[PBEsol] Al2Sn2Se3S (Fmm2): density of states within about 0.4 eV of the Fermi level = 0.271 states/eV per atom